Simulation summary

Crystal & Symmetry & System & Functional & Remark & E_f [eV] \\
\hline
Y2AlN3 (yttrium aluminum nitride) & R3, no. 146 & neutral V_{Al} defect (site 2 of 2), 24-atom simulation cell, with respect to the elemental phases & WC & doubtful: it includes the strain energy of another functional's geometry & 7.64 \\
LaYO3 (lanthanum yttrium oxide) & P3m1, no. 156 & neutral La_{Y} defect, 30-atom simulation cell, with respect to the elemental phases & GGA-PBE & doubtful: it includes the strain energy of another functional's geometry & 0.78 \\
rock-salt LiCl & Fm-3m, no. 225 & neutral Li_{i} defect, supercell of 54 atoms, under lithium-rich conditions & r²SCAN & doubtful: it includes the strain energy of another functional's geometry & 3.53 \\
WMoS2Se2 & P-6m2, no. 187 & neutral Se_{Mo} defect, 24-atom simulation cell, with respect to the elemental phases & PBE+D3(BJ) & - & 5.38 \\
HfZrGe2O8 & I-4, no. 82 & neutral Hf_{Ge} defect (site 1 of 2), 24-atom simulation cell, with respect to the elemental phases & SevenNet-0+D3(BJ) (machine-learned potential) & - & -4.90 \\
Ga2AsBi & C222, no. 21 & neutral Ga_{i} defect, -1.5% biaxial epitaxial strain on (110) (ordered-phase indexing), 32-atom simulation cell, elemental phases as reference & PBE+D3 & doubtful: it includes the strain energy of another functional's geometry & 1.16 \\
In5AlN6 (indium aluminum nitride) & P3m1, no. 156 & neutral V_{N} defect (site 1 of 6), 36-atom simulation cell, with respect to the elemental phases & MACE-MPA-0 (machine-learned potential) & - & 2.81 \\
HfTiTe4 (hafnium titanium telluride) & P-3m1, no. 164 & neutral V_{Hf} defect, 24-atom simulation cell, with respect to the elemental phases & GGA-PBEsol & doubtful: it includes the strain energy of another functional's geometry & 4.40 \\
Ga3AlPAs3 & R3m, no. 160 & neutral V_{P} defect, 32-atom simulation cell, with respect to the elemental phases & GGA-PBEsol & - & 3.00 \\
Cd6S3Se2Te & Cm, no. 8 & neutral S_{Se} defect (site 2 of 2), 36-atom simulation cell, with respect to the elemental phases & PBE+D3 & doubtful: it includes the strain energy of another functional's geometry & -0.35 \\
Cd4Se3S & P-43m & neutral Se vacancy, 32-atom cell, from the pure elements & MACE-MPA-0 (machine-learned potential) & - & 2.76 \\
ZnTe (zinc telluride) & I-4m2, no. 119 & neutral V_{Zn} defect, Zn-rich chemical potentials, 32 atoms per supercell, biaxial ε∥ = +1.5% in (001) & GGA-PBEsol & - & 2.28 \\